crystal & symmetry & case & theory & remark & vacancy–solute binding energy, positive for attraction [eV] \\
\hline
trigonal divanadium nitride & P$\bar{3}$1m, No. 162 & silicon diffusion by exchange with a vacancy, on V's site, paired with a vacancy of V & RPBE on r²SCAN geometries & not checked against measurements & 0.59 \\